1. compacted amorphous SiO2, reaction Si-O + H2O → Si-OH + H-O of one molecule with one Si-O bond, for cleavage of one 1.62 Å bond selected for a low transition-state energy, where the attacked Si has 4 O neighbors and the departing O has 2 Si neighbors, with an Si–O–Si angle of 138°: r²SCAN on r²SCAN+rVV10 geometries (remark: barely checked against measurements; the glass is a bond-switching model; probably about 0.2 eV too low, to judge by coupled cluster on molecules) transition-state energy relative to the gas-phase molecule and pristine glass 0.48 eV, barrier height from the molecule's lowest-energy configuration adjacent to the bond 0.76 eV
2. amorphous InGaZnO4 with a low mass density of 4.75 g cm⁻³, O atom (bonded to 1 In, 1 Ga and 1 Zn; 2.81 Å from the defect) at interstitial H (charge -1; as H on metal; nearest metals Zn at 1.6 Å, Zn at 1.7 Å, Ga at 3.7 Å, In at 3.8 Å and Zn at 3.9 Å): HSE06 on r²SCAN geometries (remark: such values missed their lab check; a learned potential made the glass; usually not the lowest form at this charge; includes a lasting rearrangement of the glass) nuclear quadrupole coupling constant C_Q of ¹⁷O 4.97 MHz